Computed values

When Sr2GaOsO6 (space group Cmmm) is calculated with r2SCAN, the theoretical density is 7.34 g/cm^3, the ΔE vs. competing phases is 13 meV/atom and the energy of cohesion is 5.44 eV/atom.

When Sr2Ru3O10 (space group C2/m) (no spin) is calculated with PBE, the theoretical density is 5.35 g/cm^3, the energy of cohesion is 5.14 eV/atom and the density of states at the Fermi level is 0.33 per eV per atom.

When Cs2Mg(CO3)2 (space group R-3m) is calculated with r²SCAN+rVV10, the theoretical density is 4.16 g/cm^3, the ΔE vs. competing phases is 48 meV/atom and the energy of cohesion is 5.30 eV/atom.

When Cr2SbPSe6 (space group Pmn21) is calculated with PBE, the theoretical density is 5.03 g/cm^3, the ΔE vs. competing phases is 41 meV/atom and the energy of cohesion is 3.34 eV/atom.

When Cu2B2SeS3 (space group Pmn21) is calculated with PBE, the theoretical density is 4.48 g/cm^3, the ΔE vs. competing phases is 81 meV/atom and the energy of cohesion is 4.15 eV/atom.

We ran r²SCAN+U on Mg2AlCr3O8 (space group R-3m) and found that its theoretical density is 4.20 g/cm^3 and its ΔE vs. competing phases is 0 meV/atom.

When Li6BN3 (space group R-3c) is calculated with PBE, the theoretical density is 1.89 g/cm^3, the ΔE vs. competing phases is 71 meV/atom and the energy of cohesion is 3.76 eV/atom.

When PtTh2Cl2 (space group P-3m1) is calculated with r2SCAN, the theoretical density is 8.15 g/cm^3, the ΔE vs. competing phases is 8 meV/atom, the energy of cohesion is 5.81 eV/atom and the density of states at the Fermi level is 0.49 per eV per atom.